GeSiO4 [C2], C2 order with 12% unlike pairs by vdW-DF-C09 (remark: doubtful: it includes the strain energy of another functional's geometry) → E − E(C2 order, 75% unlike pairs) -16.67 meV atom⁻¹